TASK gives N on O's site near the interface of amorphous Al2O3 on amorphous InGaZn4O7 (6.4 Å into the amorphous InGaZn4O7 from interface 1) (remark: one site in one model; a metastable level in HSE06; the glass itself may hold the carrier; includes a wider rearrangement of the stack; the same calculation in HSE06 missed its lab check) a transition level above valence band of amorphous InGaZn4O7 (+1/0) of 0.71 eV.

TASK predicts that N on O's site with added H near the interface of amorphous HfO2 on amorphous InGaZn4O7 (6.7 Å into the amorphous InGaZn4O7 from interface 1) (remark: one site in one model; one charge is only metastable; the glass itself may hold the carrier; the passivant doesn't stay bonded at the defect; the same calculation in HSE06 missed its lab check) has a transition level above valence band of amorphous InGaZn4O7 (+1/0) of -0.13 eV.